Computed values

We ran DFT (r2SCAN) on Ti$_8$C$_5$ in R$\bar{3}$m and found that its V/N is 12 Å³/atom.

When AgZn$_2$InTe$_4$ in I$\bar{4}$ (temperature: 300) is calculated with Boltzmann equation in r²SCAN+rVV10, the r²SCAN+rVV10 κ$_l$,avg at T = 300 K is 3.7 W m-1 K-1, the lattice thermal conductivity along the least conductive direction at 300 K (BTE, r2SCAN) is 3.58 W m-1 K-1, the ratio of largest to smallest principal lattice thermal conductivity at 300 K from the phonon Boltzmann equation at the r²SCAN level is 1.05, the average relative linewidth ⟨Γ/ω⟩ at 300 K from the r2SCAN phonon Boltzmann equation is 1.74 % and the Wigner coherence term as a fraction of the total lattice thermal conductivity at 300 K (r2SCAN, Boltzmann transport) is 2.35 %.